DFT results

With DFT-r2SCAN, we obtain for Sn3Ge2C [I-4m2] (-2% uniaxial strain along [001]) a lowest optical phonon at the zone centre (negative if imaginary) of 51.23 cm⁻¹.
With DFT-PBEsol, we obtain for Rb4HgP2 [R-3m] a hole mass (harmonic mean over directions) of 1.779 m_e, a shear modulus (Hill average) of 7.65 GPa, a Young's modulus (Hill average) of 19.80 GPa, an elastic constant C11 of 27.65 GPa and an elastic constant C12 of 10.26 GPa.
With DFT-HSE06, we obtain for tetragonal AlPtRh2 [P4/mmm] an energy of formation of -0.71 eV per atom.
Calculations on monoclinic Hg3MgS2Te2 [Pm] with SG4 yield a volume of 29.2 Å³ per atom.
With SevenNet-0+D3(BJ) (machine-learned potential), we obtain for monoclinic SnCu4SiS6 [Cm] (remark: without LO-TO splitting) a top optical phonon of 503 cm⁻¹.
With DFT-r2SCAN, we obtain for rhombohedral GaIn4N2Sb3 [R3m] a density of 6.069 g/cm³, a mean distance to the nearest neighbour of 2.379 Å, a lattice constant a of 4.080 Å, a lattice constant c of 52.52 Å and a mean distance from the Ga site to its first shell of neighbours of 1.930 Å.
Calculations on trigonal CoSrO6I [P312] with PBEsol+U yield a volume of 13.1 Å³ per atom.
With HLE16, we obtain for tetragonal ZnAu2SiTe4 [I-4] a calculated smallest direct gap of 0.406 eV.